DFT results

## InAl8 (space group I4/mmm), (001) surface plane, 8.0 Å film
TASK results
work function: 4.23 eV

## Ca2HfPbO6 (space group P21/c)
r²SCAN results
formation energy from the elements: -2.80 eV/atom

## SrAc2S2H4 (space group I4/mmm)
PET-MAD-S 1.6+D3(BJ) (machine-learned potential) results
GH: 43.10 GPa
VRH-averaged elastic modulus E: 104.2 GPa
elastic constant C11: 137.0 GPa
elastic constant C12: 41.25 GPa
elastic constant C13: 29.69 GPa
elastic constant C33: 81.67 GPa

## orthorhombic Pt3Si, Cu_Pt (site 2 of 2), 1 in 24
HSE12s results
density of states N(E) averaged over approximately EF ± 0.4 eV: 0.226 states/eV per atom